Calculated properties

One impact of a neutral 25 eV Ar atom on F-bearing amorphous Al2O3, rearranged (incident along the normal, aimed at a point 0.1 Å from the middle of the widest gap between the top atoms, on a line that passes 0.39 Å from Al 1.4 Å below the top and 1.55 Å from O 0.9 Å below the top, slab at 0 K, depths below the host's highest atom, negative above it) was studied in r2SCAN molecular dynamics (remark: one trajectory, not a mean; a learned potential made the glass), where its depth of the projectile at t = 55.5 fs equals -0.05 Å, its depth of the projectile at t = 76.1 fs equals -0.49 Å, its depth of the projectile at t = 118.1 fs equals -1.49 Å, its depth of the projectile at t = 138.3 fs equals -1.98 Å, its depth of the projectile at t = 158 fs equals -2.46 Å and its depth of the projectile at t = 199.7 fs equals -3.46 Å.
Within r2SCAN molecular dynamics, one impact of a neutral 35 eV Ar atom on (100) surface of silicon, initially bare with p(2×2) buckled dimers, after addition of 10.2 chlorine atoms per square nanometer (incident along the normal, aimed at a point 0.1 Å from the highest Si atom, on a line that passes 1.85 Å from Cl 1.0 Å above the top and 0.10 Å from Si at the top, slab at 0 K, depths below the host's highest atom, negative above it) (remark: one trajectory, not a mean) is found to have a depth of the projectile at t = 1 fs of -4.20 Å, a depth of the projectile at t = 6 fs of -3.55 Å, a depth of the projectile at t = 11 fs of -2.90 Å, a depth of the projectile at t = 16.2 fs of -2.26 Å, a depth of the projectile at t = 22 fs of -1.62 Å and a depth of the projectile at t = 26.4 fs of -1.29 Å.